DFT results

formula & case & theory & mean distance to the nearest neighbour [Å] & height between the outermost atoms [Å] & lattice constant a [Å] & mean distance from the Zn site to its 6 nearest neighbours [Å] \\
\hline
ZnBiSbTe$_{4}$ & freestanding sheet & DFT (PBEsol) & 2.930 & 10.55 & 4.224 & 2.861 \\